First-principles data

Calculations on In₂UMoO₈ in Cmmm, orthorhombic with HSE06 yield a calculated VBM–CBM gap of 1.2 eV.